phonons alone in r²SCAN, at 300 K run on rhombohedral Be7 Li1 Os2 Si2 (R3m, rhombohedral) finished: r2SCAN electron mean free path at 300 K = 6.9 nm
phonons alone in r²SCAN, at 300 K run on hexagonal Sb1 Sc2 Te1 (P63/mmc, hexagonal) finished: r2SCAN electron mean free path at 300 K = 6.1 nm
phonons alone in r²SCAN, at 300 K run on hexagonal Pd1 Sb1 Sr1 (P63/mmc, hexagonal) finished: r2SCAN electron mean free path at 300 K = 5.7 nm
phonons alone in r²SCAN, at 300 K run on hexagonal B4 Li1 Nb1 (P6/mmm, hexagonal) finished: r2SCAN electron mean free path at 300 K = 34.7 nm